crystal	symmetry	case	method	remark	result
Sc₅GeS₅	-	(100) surface slab, ~11 Å thick, indexed on the ordered crystal's axes, outermost Sc replaced by Y	PBEsol	-	mean density of states in a window of roughly ±0.2 eV centred on EF 0.275 states/eV per atom
ordered CuInS₁.₅Te₀.₅	C2, No. 5	Pb replacing Cu, sublattice concentration 1/8	HSE06	doubtful: it includes the strain energy of another functional's geometry	ΔE_sub 1.71 eV
Al₈Mo₃	C2/m, No. 12	Ga replacing Al (site 4 of 4), sublattice concentration 1/24	r2SCAN+SOC	doubtful: it includes the strain energy of another functional's geometry	ΔE_sub 0.24 eV
Co₂CaB₂N	I4/mmm, No. 139	(100)-oriented surface, 6.9 Å thick film	r2SCAN+rVV10	-	mean density of states in a window of roughly ±0.2 eV centred on EF 0.340 states/eV per atom; maximum atom-resolved spin moment 1.419 μ_B
HfNi4P2	P42/mnm	(001) surface, 5.3 Å film	HSE06	doubtful: it includes the strain energy of another functional's geometry	E_surf 2.12 J/m2
Bi₂Y₃S	P3̄m1, No. 164	-	AM05	-	mean density of states in a window of roughly ±0.4 eV centred on EF 0.340 states/eV per atom
Al₃ZnCa₃Ge₂	P6̄2m, No. 189	(101̄0)-oriented surface, 18.1 Å thick film	HISS	-	mean density of states in a window of roughly ±0.2 eV centred on EF 0.256 states/eV per atom
W₄SrO₁₂	Im3̄m, No. 229	-	r²SCAN	-	mean density of states in a window of roughly ±0.4 eV centred on EF 0.140 states/eV per atom
Zn₅La₄Ca	P4/mmm, No. 123	(101)-oriented surface, 10.8 Å thick film	BLYP	doubtful: it includes the strain energy of another functional's geometry	E_surf 0.91 J/m2
ordered Mo₂.₅W₀.₅Ir₂Ni	Cm, No. 8	-	PBEsol	-	volume 14.1 Å³/atom
AgAuLa₆	C2/m, No. 12	-	HSE06	-	mean density of states in a window of roughly ±0.4 eV centred on EF 1.174 states/eV per atom
IrBaAs₂	-	(001) surface slab, ~11 Å thick, indexed on the ordered crystal's axes, outermost Ir replaced by Ru	PBEsol	-	⟨dNN⟩ 2.658 Å; thickness d from the bottommost to the topmost atom 9.106 Å; substituent–host nearest-neighbor distance in the film 2.348 Å
ordered ZrTa₀.₅Nb₀.₅Ni₂Ge₄	I4mm, No. 107	-	PET-OMat-S (machine-learned potential)	-	formation energy -0.45 eV per atom
Ni₅Si₃	P6₃/mcm, No. 193	-	HISS	-	mean density of states in a window of roughly ±0.4 eV centred on EF 0.230 states/eV per atom
NbPt2Pd6	C2/m	(001) surface, 11.8 Å film	r2SCAN+SOC	-	theoretical bandgap energy 0.00 eV
Ru₂SrGe₂	I4/mmm, No. 139	(101)-oriented surface, 4.0 Å thick film	WC	doubtful: it includes the strain energy of another functional's geometry	E_surf 1.71 J/m2
NbTa₆N₇	Amm2, No. 38	-	HISS	-	mean density of states in a window of roughly ±0.4 eV centred on EF 0.023 states/eV per atom
ReTl₂Cl₂Br₄	C2/m, No. 12	(110)-oriented surface, 23.0 Å thick film	HSE06	not the ground state	theoretical bandgap energy 2.35 eV
Sn₄Cu₂Au	-	(0001) surface slab, around 9 Å in thickness, indices relative to the ordered structure's axes	PBEsol	-	mean density of states in a window of roughly ±0.2 eV centred on EF 0.490 states/eV per atom
BiMoTi₄	C2/m, No. 12	-	PET-MAD-S 1.6 (machine-learned potential)	-	compression modulus 118 GPa
BaCaAg2Zn2	P-3m1	(11-20) surface, 9.3 Å film	r²SCAN	-	E_surf 0.71 J/m2
CsHSe	-	(100) surface slab, around 10 Å in thickness, indices relative to the ordered structure's axes	HISS+SOC	-	electron affinity χ 1.11 eV
Fe5Co3	R-3m	Al substituting for Fe (next to 5 Co and 3 Fe), 1 in 20	r2SCAN+rVV10	-	mean density of states in a window of roughly ±0.4 eV centred on EF 0.360 states/eV per atom; spin polarization around the Fermi energy -18.91 %; total magnetic moment per cell 72.35 μ_B; maximum atom-resolved spin moment 2.997 μ_B
B20 AlPt	-	(001)-oriented surface, 4.9 Å thick film	SevenNet-0 (machine-learned potential)	-	E_surf 1.17 J/m2
PdCo₄Mn	P2/m, No. 10	(110)-oriented surface, 4.4 Å thick film	LDA+SOC	doubtful: it includes the strain energy of another functional's geometry	E_surf 2.67 J/m2
In₄CuPt₂	R3̄m, No. 166	(112̄0)-oriented surface, 4.3 Å thick film	PBEsol	-	mean density of states in a window of roughly ±0.2 eV centred on EF 0.585 states/eV per atom
ZnMgGe₃O₈	Cm, No. 8	neutral Ge monovacancy (site 1 of 2), supercell size: 26 atoms, reference: pure elements	PBEsol	-	energy of formation 10.22 eV
tetragonal silicon disulfide	I4̄2d, No. 122	Ga replacing Si, sublattice concentration 1/8	LAK	doubtful: the moment doesn't fit the electron count, so bands are partly filled on this k-mesh	total magnetic moment per cell 0.830 μ_B; maximum atom-resolved spin moment 0.076 μ_B
Ga₄AgAu₃Sr₂	P4̄m2, No. 115	neutral Au monovacancy (5-fold site), supercell size: 30 atoms, reference: pure elements	PBEsol	-	energy of formation 1.71 eV
Pd₈Te₇Cl	P3̄m1, No. 164	two widely spaced dopants	r²SCAN	-	mean density of states in a window of roughly ±0.4 eV centred on EF 0.510 states/eV per atom
TaCo8	I4/mmm	-	EAM (force field)	-	modulus of rigidity (Hill average) 67.35 GPa; Hill-averaged Young's modulus 180.4 GPa; elastic tensor component C11 288.3 GPa; elastic tensor component C12 102.9 GPa; elastic tensor component C13 165.6 GPa; elastic tensor component C33 237.4 GPa
SrCdAsI	R-3m	-	PBEsol	-	theoretical bandgap energy 0.60 eV